Calculations on an O vacancy with added F near the Al2O3/Ge(001) interface (0.4 Å into amorphous Al2O3 from interface 1, the upper Ge(001) face against Al2O3) with HISS (remark: one site in one model; shallow levels aren't counted; includes a wider rearrangement of the stack; its depth differs with its charge) yield a stable charge with the Fermi level at the VBM of Ge of 1 e and a stable charge with the Fermi level at the CBM of Ge of -1 e.